First-principles data

| Compound | System | Functional | Remark | Result |
|---|---|---|---|---|
| H-saturated Ge(100)-(2×1) dimer surface, one H per dimer atom | reaction Ge-H* + WF6 → Ge-F* + WHF5 (ligand's swap with surface hydrogen), 1.28 nm² surface cell | RPBE//r2SCAN+rVV10 | not checked against measurements | binding energy before reaction (negative if bound) 0.20 eV; energy of reaction between isolated reactants and isolated products 1.16 eV; reaction energy from separated reactants to adsorbed products, before desorption 1.34 eV; energy of desorption of the gaseous product -0.18 eV |
| α-cristobalite SiO2(101) with a single-silanol density of 4.9 nm⁻² | band of the torsion of OH bonded to Si (mixed with the bend of OH bonded to Hf; one mode per cell) at the reacting site after the step O-HfI3* + H2O → O-HfI2(OH)* + HI (earlier: HfI4 binds at O-H and loses I as HI), cell area 1.6 nm² | rev-vdW-DF2 | such values missed their lab check in r2SCAN+rVV10; the product may have lower forms; less sure, as it couples to atoms that were held | harmonic wavenumber 733 cm-1 |
| a-In-Ga-O (cation ratio In:Ga = 1:5) | Ga atom (bonded to 4 O; 3.77 Å from the defect) at interstitial H (charge +1; as a hydroxyl; nearest metals Ga at 2.3 Å, Ga at 2.5 Å, In at 2.5 Å, Ga at 2.6 Å and Ga at 3.0 Å) | r²SCAN | such values missed their lab check; a learned potential made the glass | gallium-71 quadrupolar coupling C_Q -18.0 MHz; asymmetry parameter of the nuclear quadrupole interaction 0.65 |
| bare TiN(100) surface with no adsorbates | band of the rock of CH3 bonded to Si (the highest in wavenumber of 3 such; 3 modes per cell) at the reacting site after the step SiMe3Cl → SiMe3* + Cl*, cell area 1.2 nm² | r2SCAN+rVV10 | such values missed their lab check in r2SCAN+rVV10; the product may have lower forms | harmonic frequency ω of the band's lowest-frequency mode 828 cm-1; harmonic wavenumber of the highest mode in the band 846 cm-1 |